Ni2AgCu2In (space group #187) by AM05 (remark: doubtful: it includes the strain energy of another functional's geometry) => energy of formation 0.16 eV per atom
NiSbO4 (space group #109) by PBEsol => energy of formation -1.20 eV per atom
CaAg2Sn2 (space group #139) by HSE06 (remark: doubtful: it includes the strain energy of another functional's geometry) => energy of formation -0.28 eV per atom
NiPdSi (space group #129) by PBEsol => energy of formation -0.73 eV per atom
WCu2Zn (space group #123) by PBEsol => energy of formation 0.11 eV per atom
MnCu2Ga (space group #216) by r²SCAN => energy of formation -0.11 eV per atom
NbMoCo8Al2 (space group #156) by PBEsol => energy of formation -0.17 eV per atom
Fe5Pt4Mn (space group #123) by LDA (remark: doubtful: it includes the strain energy of another functional's geometry) => energy of formation 0.05 eV per atom
K5AgO2Po (space group P4/mmm) by PBEsol => energy of formation -0.97 eV per atom
thortveitite-type Sc2Ge2O7 by PBEsol => energy of formation -2.64 eV per atom
Ti3AsO2 (space group #164) by r2SCAN+rVV10 => energy of formation -1.92 eV per atom
FrK2Ag3Sb2 (space group #166) by PBEsol => energy of formation -0.32 eV per atom
LaScO2Se (space group #63) by r²SCAN => energy of formation -3.31 eV per atom
Be2Ge2P3Bi (space group C2) by PBEsol => energy of formation -0.08 eV per atom
Ca2Au4Zn3Ga (space group #115) by r²SCAN => energy of formation -0.54 eV per atom
HfWVTe6 (space group #156) by rev-vdW-DF2 => energy of formation -0.30 eV per atom
MgLi2SiTe4 (space group I-42m) by AM05 => energy of formation -0.58 eV per atom
In2Ga4AlAs7 (space group #160) by vdW-DF-cx (remark: doubtful: it includes the strain energy of another functional's geometry) => energy of formation -0.29 eV per atom
CaSr2PdO5 (space group #71) by PBEsol => energy of formation -2.06 eV per atom
CsPbBr3 (space group #167) by TPSS (remark: doubtful: it includes the strain energy of another functional's geometry) => energy of formation -1.41 eV per atom
Mg2NiO4 (space group Imma) by BEEF-vdW => energy of formation -1.89 eV per atom
Zn2HgS2Te (space group #119) by PBEsol => energy of formation -0.42 eV per atom
NbPt (space group #221) by r2SCAN+rVV10 => energy of formation -0.31 eV per atom
Cr2Ni3Ir3 (space group #69) by PET-OMat-S (machine-learned potential) => energy of formation -0.10 eV per atom